According to rev-vdW-DF2//r2SCAN+rVV10, the reaction Ru(tmm)(CO)3 → Ru(tmm)(CO)2* + CO* (Ru(tmm)(CO)3 = tricarbonyl(trimethylenemethane)ruthenium) at a full inhibitor layer of acetylacetone (enol) (bound by Hacac → C5H7O2* + ½ H2; 3.4 per nm²) on clean (100)-oriented TiN surface (A = 1.78 nm² per cell) (remark: not checked against measurements; from a constrained structure, not a true saddle; its electronic state is in doubt) has a barrier height measured from the adsorbed state of 3.56 eV.

According to PBE0-D3(BJ)//ωB97X-D3(BJ), the gas-phase dissociative ionization e⁻ + GaCl(OH2) → GaCl + H2O⁺ + 2 e⁻ (remark: not checked against measurements) has a thermodynamic threshold energy at 0 K of 12.71 eV.